| crystal | system | theory | remark | result |
|---|---|---|---|---|
| SiMe2(NMe2)2 adsorbed on bare RuAl(110) | coverage 1.00 × 10¹⁴ cm⁻², molecular state | r2SCAN+rVV10 | this method missed its lab check | ΔE_ads (negative means binding) -1.58 eV |
| amorphous InGaZnO4 (cooled at 270 K/ps) | In atom (bonded to 5 O; 3.60 Å from the defect) at an O vacancy (charge +2; the missing O was bonded to 1 In, 1 Ga and 2 Zn; nearest metals In at 2.4 Å, Zn at 2.4 Å, Ga at 2.6 Å, Zn at 3.0 Å and Zn at 3.2 Å) | LAK on r2SCAN geometries | such values missed their lab check, which had only other elements; a learned potential made the glass; the sign means little, as η is near 1 | ¹¹⁵In NMR quadrupolar coupling parameter C_Q 205 MHz |
| aqueous cleavage of the Si-Sb bond of SiH2(OH)-SbH2 (a cluster model of antimony-doped silicon) by HF | plus 3 explicit H2O, etchant conc. 1 M, proceeding associatively | ωB97M-V/SMD//B3LYP-D4 | this method missed its lab check | relative electronic energy of the pre-reactive complex (separated reactants set to zero) -27.7 kJ mol⁻¹; electronic energy of TS1 (Si–F bond formation and 2 H transfers) relative to the separated reactants 1.2 kJ mol⁻¹; Eel(INT1, adduct) − Eel(separated reactants) -14.5 kJ mol⁻¹; electronic energy of the silicon–antimony bond cleavage transition state (TS2) referenced to the infinitely separated reactants -2.8 kJ mol⁻¹; electronic energy of the bond-cleaved second intermediate (new substituent at the center) measured from the reactants at infinite separation -22.0 kJ mol⁻¹; electronic energy of the third transition state (hydrogen transfer) with respect to the separated reactants -12.4 kJ mol⁻¹ |
| AlAs | Al-site B (B(Al)), neutral defects at 1e20 cm⁻³ | HSE06 (partly with r2SCAN force constants) + T-matrix and Boltzmann transport | the same calculation in r2SCAN missed its lab check | 200 K lattice thermal conductivity 81.3 W/(m·K); 400 K lattice thermal conductivity 43.2 W/(m·K); 600 K lattice thermal conductivity 29.5 W/(m·K) |
| elementary step Al(C2H5)F2* → AlF2* + C2H5* on RhAl(110) with mixed Al/Rh termination | - | rev-vdW-DF2 | this method puts whole depositions too far uphill | energy of reaction with all species adsorbed separately 0.10 eV |
| a-InZnO (In:Zn = 1:5) | nearest metal to an H on metal at interstitial H (charge -1) | LAK ΔSCF on r2SCAN geometries | not checked against measurements; a learned potential made the glass; most sites probably have a lower form | 1-sigma scatter of the Zn 2p core-electron binding energy shift (ΔCEBE) across 8 sites where the atom concerned is zinc 0.33 eV |
| pristine copper (111) substrate | Si atom (bonded to 3 H and C, and to 2 Cu of the surface) of intact adsorbed SiH3Me, at a coverage of 1.14/nm² | PBEsol ΔSCF on r2SCAN+rVV10 geometries | not checked against measurements | core-level Si 2p3/2 binding-energy shift (relative to Si bonded to 3 H and C in gaseous SiH3Me, after adding the adsorbate-free surface's work function) -1.55 eV |
| an isolated pair of neutral Be and Sr atoms | lowest electronic state found, spin-unrestricted | scalar-relativistic Hartree-Fock | unlike r2SCAN's | net number of unpaired spins at a separation of 0.35 Å 4 |
| gas-phase reaction GeH3(SiH3) → GeH2(SiH3) + H | - | PBE0-D3(BJ) | - | bond dissociation energy at 298 K (as an enthalpy) 329.9 kJ mol⁻¹; ΔS of reaction at T = 298 K and p = 1 bar 127 J/(mol K) |
| the reaction CH3OH* → CH3O* + H* on Al/Ir-terminated IrAl(110) | - | rev-vdW-DF2 | this method missed its lab check | activation energy from the adsorbed reactant 0.45 eV; Ea,app (from the gas-phase reactant) -0.32 eV |
| gas-phase dissociative ionization e⁻ + Hf(NH2)2(NMe2) → Hf(NH2)2 + NMe2⁺ + 2 e⁻ | - | PBE0-D3(BJ)//ωB97X-D3(BJ) | not checked against measurements; the spin-orbit correction may lower a closed shell slightly too much; a ground state's spin is unsure; the ion is taken intact, though it has a lower isomer | thermodynamic energy threshold E_thr at 0 K 12.54 eV |
| (10-10)-oriented AlN with one Al–NH2 bond per surface Al and one N–H bond per surface N | etch step *Al + *NH2 + HF(g) + HF(g) → *Al-F + HF(g) + NH3(g) (HF turning NH2 into NH3, with a second HF as the proton's relay), computational cell spanning 0.93 nm² in the surface plane | transition-state theory on HSE06-D3(BJ)//r2SCAN+rVV10 | not checked against measurements; a higher saddle may lie on the way; the saddle covers only a later part of the step | log₁₀ k at 25 °C (barrier crossing from the start of the path, k in s⁻¹) 2.4; log₁₀ k at 250 °C (barrier crossing from the start of the path, k in s⁻¹) 6.7; log₁₀ k at 600 °C (barrier crossing from the start of the path, k in s⁻¹) 9.0 |
| hydroxylated monoclinic HfO2(-111), with 2.3 terminal OH and 2.3 bridging OH per nm² | reaction O-Hf(NEt2)3* + H2O → O-Hf(NEt2)2(OH)* + HNEt2 (co-reactant's ligand exchange; following O-H* + Hf(NEt2)4 → O-Hf(NEt2)3* + HNEt2; the grafted Hf is bonded to two O of the surface), 1.31 nm² cell | RPBE//r2SCAN+rVV10 | r2SCAN+rVV10 missed its lab check on barriers; a higher saddle may lie on the way; the barrier may be largely the molecule's release from another site | Ea (relative to the adsorbed state) 1.52 eV; saddle-point energy relative to the separated reactants 1.02 eV; ΔE‡_rev (adsorbed products) 1.10 eV |
| the reaction Al(CH3)2F* → Al(CH3)F* + CH3* on Rh(111) | - | harmonic transition-state theory on RPBE//rev-vdW-DF2 | - | 200 °C forward rate constant, log10(k/s⁻¹) 11.8; 300 °C forward rate constant, log10(k/s⁻¹) 11.9; 400 °C forward rate constant, log10(k/s⁻¹) 11.9; log10 of the backward rate constant in site⁻¹ s⁻¹ at 300 °C and unit coverages 10.9; log₁₀ of the surface reaction probability per collision from the gas phase at 300 °C -0.3 |
| Si | B interstitial (B(i)), spin magnetic moments of 1 and 0 μB in charge states 0 and -1, respectively | r2SCAN meta-GGA | one charge is never the lowest (negative U); such values missed their lab check | structural relaxation energy of the q = 0 state from the atomic positions of the q = -1 state 0.21 eV; electron–phonon coupling strength (Huang–Rhys factor) in charge state 0, from the geometry of charge state -1 9.9; effective harmonic phonon energy of the q = 0 potential energy curve in the 0/-1 configuration coordinate diagram 22 meV; structural relaxation energy of the q = -1 state from the atomic positions of the q = 0 state 0.18 eV; electron–phonon coupling strength (Huang–Rhys factor) in charge state -1, from the geometry of charge state 0 9.0; effective harmonic phonon energy of the q = -1 potential energy curve in the 0/-1 configuration coordinate diagram 21 meV |
| reaction Ru(dmpd)2* → Ru(dmpd)* + dmpd* on Ru(0001) | dmpd: 2,4-dimethylpentadienyl | harmonic transition-state theory on optB88-vdW//rev-vdW-DF2 | the same calculation in rev-vdW-DF2 missed its lab check on barriers; the saddle is mainly another motion than the bond's breaking; further bonds break past the saddle | 200 °C forward rate constant, log10(k/s⁻¹) 4.0; 300 °C forward rate constant, log10(k/s⁻¹) 5.6; 400 °C forward rate constant, log10(k/s⁻¹) 6.8; log10 of the backward rate constant in site⁻¹ s⁻¹ at 300 °C and unit coverages -22.2; log₁₀ of the surface reaction probability per collision from the gas phase at 300 °C -2.3 |
| O–Ta pair (neutral atoms, isolated) | lowest-energy electronic solution found, vs. two non-interacting atoms | scalar-relativistic LDA | not checked against measurements | E_int at R = 0.2 Å 9163.8 eV; E_int at R = 0.25 Å 5595.0 eV; E_int at R = 0.3 Å 3627.6 eV; E_int at R = 0.35 Å 2418.9 eV; E_int at R = 0.4 Å 1659.2 eV; E_int at R = 0.45 Å 1172.8 eV |
| gaseous Ni(C4H10O2PS2)2 (C4H10O2PS2 has SMILES CCOP(=S)([S-])OCC) | from the crystal with space group P21/c, 2 formula units per primitive cell | rev-vdW-DF2 | - | dipole moment 0.00 D; lowest vibrational frequency in the harmonic approximation 7 cm⁻¹; average Ni-S bond distance 2.222 Å |
| non-crystalline In–Ga–Zn oxide with [In]:[Ga]:[Zn] = 2:1:1 | In atom (bonded to 6 O; 3.78 Å from the defect) at an O vacancy holding two H (charge 0; as two H on metals; the missing O was bonded to 1 In, 1 Ga and 1 Zn; nearest metals Zn at 1.5 Å, Ga at 2.0 Å, In at 2.2 Å, Ga at 2.8 Å and Zn at 3.7 Å) | HSE06 on r2SCAN geometries | such values missed their lab check, which had only other elements; a learned potential made the glass | ¹¹⁵In NMR quadrupolar coupling parameter C_Q 158 MHz |
| surface dissociation step TiCl3* + * → TiCl2* + Cl* on N/Ti-terminated TiN(100) | - | rev-vdW-DF2 | this method puts whole depositions too far uphill | energy of reaction with all species adsorbed separately 0.54 eV |
| GaN | vacancy-P pair (v(N)–P(N)), charge +3, atom: N with 4 Ga at 1.88 to 2.03 Å, 3.2 Å from the defect | PBEsol ΔSCF on r2SCAN geometries | such values missed their lab check | ΔBE(N 1s) vs. defect-free bulk 1.26 eV |
| (Gd, Nb) co-doped monoclinic Hf0.5Zr0.5O2 (P21/c) with 12.5% Gd and 12.5% Nb on the cation sites | zero pressure, one Hf12Zr12Gd4Nb4O64 SQS | DFT (PBEsol) | not checked against measurements | direction-averaged optical permittivity 5.31 |
| β-Si3N4 | Si-site Zn (Zn(Si)), spin magnetic moments of 1 and 2 μB in charge states +1 and 0, respectively | HSE06 hybrid DFT | the spin is unsure | generalised configuration coordinate offset ΔQ between the +1 and 0 charge states 3.98 amu^½ Å; max. atomic displacement, +1/0 0.73 Å |
| O vacancy holding two H in amorphous In-Ga-Zn oxide (In:Ga:Zn = 4:2:3) | - | HSE06 hybrid DFT | a learned potential made the glass; not checked against measurements | site-to-site standard deviation of the H incorporation energy into the vacancy from H2 gas, per H, q = 0 (empty) and q = 0 (filled), EF at the CBM 0.11 eV; site-to-site standard deviation of the H incorporation energy into the vacancy from H2 gas, per H, q = +2 (empty) and q = 0 (filled), EF at the CBM 0.17 eV |